Q: What does MACE-MPA-0 (machine-learned potential) give for LaTiTaNbO8 (P2) (remark: without LO-TO splitting)?
A: The highest-frequency Γ mode without LO–TO splitting is 710 cm-1.